Simulation summary

The (100) surface plane of Sn₂Rh₂Sr (P4/nmm) (4.5 Å thin film) was studied in r2SCAN, where its average nearest-neighbour interatomic distance equals 2.700 Å, its film thickness t from the outermost nuclear positions equals 3.279 Å and its shortest interatomic distance equals 2.607 Å.
A two-dimensional crystal of Sn₃Se₄ (R3̄m) (1 layer thick) was studied in rVV10, where its formation energy per atom equals -0.33 eV atom⁻¹.